We ran r2SCAN on a neutral H interstitial in Ca2Rh3As (R-3m) (24-atom cell) and found that its largest atomic shift in the host crystal is 0.125 angstrom. When W substituting for Nb in ZrNbRuC (P-6m2) (1 in 8) is calculated with MS1 (remark: doubtful: it includes the strain energy of another functional's geometry), the substitutional energy is 0.91 eV.